Computed values

Cs2KRbTeSe5 (space group Cm) was studied in SCAN (remark: doubtful: it includes the strain energy of another functional's geometry), where its ΔE_f equals -0.97 eV/atom.

Cu3SrSi2 (space group P63/mmc) was studied in DFT (PBEsol), where its ΔE_f equals -0.27 eV/atom.

Ni3Sr2 (space group Cmce) was studied in DFT (PBEsol), where its ΔE_f equals -0.01 eV/atom.

Y2Pt6P (space group C2/m) was studied in DFT (PBEsol), where its ΔE_f equals -0.99 eV/atom.